Within rev-vdW-DF2, the reaction Ru(CH2CHCHCH2)(PhEt)* → Ru(cyclo[C(CHCH3)CHCHCHCHCH])(CH2CHCHCH2)* + H* on Ru(0001) precovered with 1.3 PhEt per nm² (1.59 nm² cell, PhEt: ethylbenzene) (remark: this method missed its lab check on clean surfaces' barriers) is found to have a forward barrier Ea,fwd, referenced to the adsorbed reactant of 0.40 eV, an apparent activation energy relative to the gas-phase reactant of -2.21 eV and a transition-state energy relative to that on the clean surface, both referenced to the gas phase of 0.72 eV.
Within optB88-vdW//rev-vdW-DF2, the reaction Ni(CO)* → Ni* + CO* on Ni/Si-terminated NiSi(111) precovered with 13.0 Si per nm² (1.16 nm² surface supercell) (remark: the same calculation in rev-vdW-DF2 missed its lab check on clean surfaces' barriers; only an estimate, as no saddle converged) is found to have a forward barrier Ea,fwd, referenced to the adsorbed reactant of 1.54 eV, a reverse reaction barrier with respect to separately adsorbed products of 0.56 eV and a transition-state energy relative to that on the clean surface, both referenced to the gas phase of 0.93 eV.
the bond-breaking step that turns adsorbed AlClF₂ into adsorbed AlF₂ plus chlorine adatom on Al/Rh-terminated RhAl(110) was studied in RPBE//rev-vdW-DF2, where its forward barrier Ea,fwd, referenced to the adsorbed reactant equals 0.24 eV and its apparent activation energy relative to the gas-phase reactant equals -0.96 eV.
the reaction C2H2* → 2 CH* on Co/Si-terminated CoSi(100) was studied in rev-vdW-DF2 (remark: this method missed its lab check), where its forward barrier Ea,fwd, referenced to the adsorbed reactant equals 1.34 eV and its apparent activation energy relative to the gas-phase reactant equals -0.73 eV.